Simulation summary

Formula & Space group & System & Theory & Remark & Result \\
\hline
Pb2Si2CGe3 & Pm & - & r²SCAN+rVV10 & - & electronic density of states near the Fermi level (within about 0.2 eV) 0.103 states/eV per atom \\
TiHf2NbO8 & Cmm2 & shear strain of +1.5% between the [001] and [100] directions & vdW-DF2 & doubtful & electronic density of states near the Fermi level (within about 0.4 eV) 0.320 states/eV per atom; degree of spin polarisation around EF 56.60 % \\